Calculated properties

Within DFT (PBEsol), the (In(Y)–Va(Y)) defect complex in bixbyite Y2O3 (in the lowest-energy configuration along its migration path) (remark: a rival form or path lies close; not checked against measurements) is found to have a lowest principal value of the force dipole tensor at defect charge q = -3, Fermi level at the top of the valence band (positive when it dilates the crystal) of 5.0 eV, an intermediate principal value of the elastic dipole tensor (positive = expansive) for charge state -3, Fermi level at the VBM of 6.7 eV and a P_max(q = -3, EF = E_VBM), largest eigenvalue of the elastic dipole tensor (positive = expansion) of 15.5 eV.
Within ωB97M(2) with measured sublimation enthalpies and rev-vdW-DF2's formation energy of the solid, the conversion of 5 Ti(CH3)Cl3 and 11 Si2H6 gas molecules into one formula unit of solid Ti5Si3 plus 15 SiH3Cl, 4 SiH4 and 5 CH4 in the gas phase (remark: the same calculation in ωB97M-V missed its lab check) is found to have a ΔH(298 K) of reaction of -8.19 eV.
The (Sc(Hf)–Si(Hf)) defect complex in hafnium oxide HfO2 in Pca2_1, no. 29 (charge -2, spin 1/2, about C1 symmetry, nucleus: Hf with 7 O at 2.09 to 2.23 Å, 3.32 Å from the atom with the most spin) was studied in DD-PBE0 on HSE06 geometries (remark: the electron may be partly the host's own), where its Voronoi spin population of the atom equals 0.004 electrons.
Within r2SCAN meta-GGA, an In atom (bonded to 6 O; 3.95 Å from the defect) at an O vacancy holding one H (charge +1; as H on metal; the missing O was bonded to 3 In and 1 Zn; nearest metals In at 2.1 Å, In at 2.2 Å, Zn at 2.2 Å, In at 2.4 Å and Ga at 2.9 Å) in amorphous phase of In-Ga-Zn-O with 3:1:1 cation stoichiometry (remark: not checked against measurements; a learned potential made the glass; without the cell's charged background, about 0.2 eV higher per unit of positive charge; with the core hole its sign may differ) is found to have an initial-state In 1s core-level shift (CLS) from the mean In binding energy in the defect-free film of 0.09 eV and an initial-state In 1s core-level binding energy shift relative to the same atom in the defect-free structure of 0.26 eV.
Within LC-ωPBE-D3(BJ)/SMD//B3LYP-D4 with no outer waters and a literature proton hydration energy, the acid ionization [Fe(C10H13N2O8)(H2O)](aq) ⇌ H⁺(aq) + [Fe(C10H12N2O8)(H2O)]⁻(aq) (ligand, in any protonation state: ethylenediaminetetraacetate) (remark: the same calculation in ωB97M-V/SMD missed its lab check; the method's mean absolute error on like measurements is 4.1 log units) is found to have a pK_a at 25 °C of -0.6.
Be migration by the vacancy mechanism in TiC in Fm-3m (on Ti's site, paired with a vacancy of Ti) was studied in RPBE on r²SCAN geometries (remark: not checked against measurements), where its vacancy–solute binding energy, positive for attraction equals 0.94 eV.
Within RPBE//rev-vdW-DF2, atomic F adsorbed on Al/Ru-terminated RuAl(110) (remark: the same calculation in rev-vdW-DF2 missed its lab check) is found to have a ΔE_ads (negative for stable adsorption) of -4.18 eV and an energy of formation from HF(g) and H2(g) of -0.50 eV.
Within r²SCAN + Landauer transport, the N impurity in a Σ5(001) twist boundary of FCC Ir (interstitial site, solute coverage 1.35 atoms/nm²) (remark: this method missed its lab check on pure metals' clean boundaries; may not be converged) is found to have an increase in resistance-area product over the clean boundary of -0.008 fΩ m², a resistance-area product of 0.596 fΩ m², an average probability of electron reflection of 54.7 % and a conductance per area from the Landauer formula of 0.9182 ×10¹⁵ S/m².